First-principles data

| Formula | Space group | Theory | Remark | Alloy formation enthalpy from the Pmmm parent compounds Y3InN4 and Al3InN4 [meV/atom] |
|---|---|---|---|---|
| YAl2InN4 | Pmmm | r2SCAN | doubtful: the cell and its end members may not have kept one structure | 288.2 |